Compound & System & Method & Remark & Quadrupole coupling C_Q of ⁶⁷Zn [MHz] & Field-gradient asymmetry η \\
\hline
amorphous InGaZnO4 & Zn atom (bonded to 4 O; 3.48 Å from the defect) at an O vacancy holding two H (charge +2; as one H on metal and a hydroxyl; the missing O was bonded to 2 Ga and 1 Zn; nearest metals Ga at 2.0 Å, Zn at 2.1 Å, Ga at 2.5 Å, Ga at 3.1 Å and In at 3.4 Å) & r2SCAN meta-GGA & such values missed their lab check; a learned potential made the glass & 14.9 & 0.35 \\